{"formula": "CoPd2 (001) surface", "sg": "Immm", "case": "4.0 Å thin film", "xc": "PBEsol+SOC", "density of states within about 0.2 eV of the Fermi level [states/eV per atom]": 1.627, "largest spin moment on one atom [μB]": 2.056, "largest orbital moment on one atom, in size [μB]": 0.110}
{"formula": "BaPt4Si4 (100) surface", "sg": "I4/m", "case": "8.4 Å thin film", "xc": "DFT-HSE06", "density of states within about 0.2 eV of the Fermi level [states/eV per atom]": 0.276}